Crystal  Symmetry  Functional  Remark  Lowest Γ-point phonon frequency excluding acoustic modes (imaginary reported as negative) [cm^-1]
monoclinic Ca<sub>2</sub>Lu<sub>3</sub>ScO<sub>8</sub>  Cm  MACE-MPA-0 (machine-learned potential)  -  35.79
triclinic Cu<sub>2</sub>CdPbSeS<sub>3</sub>  P1  SevenNet-l3i5 (machine-learned potential)  -  52.47
tetragonal ZrNi<sub>2</sub>Cu  I4/mmm  SevenNet-0 (machine-learned potential)  -  134.6
monoclinic In<sub>2</sub>NbSbO<sub>8</sub>  P2  CHGNet 0.3.0 (machine-learned potential)  -  97.56
orthorhombic HfGeO<sub>4</sub>  Cmmm  SevenNet-0 (machine-learned potential)  -  133.3
trigonal Sr<sub>6</sub>IrO  P-31m  PBEsol  -  42.12
trigonal LaNiO<sub>6</sub>Cl  P312  HISS  not the ground state  119.3
monoclinic PbZnSSe  P2/m  PET-OMAD-S (machine-learned potential)  -  -129.8